[r²SCAN+rVV10] α-cristobalite SiO₂(101) surface with 4.9 single silanol groups per nm², band of the symmetric C-H stretch of CH3 bonded to Si (2 modes per cell) at the reacting site after the step O-H* + SiMe3(NEt2) → O-SiMe2(NEt2)* + CH4, 1.6 nm² cell (remark: the product may have lower forms): ⟨d⟩ of the stretching bonds = 1.094 angstrom, Cartesian interatomic force constant along the bond = 30.1 eV/Å²
[PBEsol ΔSCF on r²SCAN+rVV10 geometries] hydroxylated m-HfO₂(1̄11) with 2.3 terminal OH, 2.3 bridging OH and 2.3 H₂O per nm², C atom (in C6H19HfN3; bonded to 3 H and N; C-N 1.47 Å; one of 2 alike) of reacted Hf(NMe2)4 (split into C6H19HfN3 (with H from the slab, on Hf and O) and C2H7N (with H from the slab, with no bond to the surface)), coverage 0.76 per nm² (remark: its lab check passed, but had no case like this; other products may be lower): C 1s core-level binding energy (CLBE, from the surface's pre-adsorption vacuum level, aligned to one measured peak) = 291.19 eV